Simulation summary

compound & case & theory & closest approach of the molecule's O to any surface Ti atom [Å] & precursor Ru height above the top non-hydrogen atom of the undisturbed layer [Å] & Bader net charge of the adsorbate [e] \\
\hline
bare TiN(100) & tricarbonyl(trimethylenemethane)ruthenium adsorbed on a full inhibitor layer of methanethiol (bound by MeSH → CH3S* + ½ H2; 6.2 per nm²), less one molecule per cell,, 1.78 nm² cell & r2SCAN+rVV10 & 2.53 & 2.1 & -0.04 \\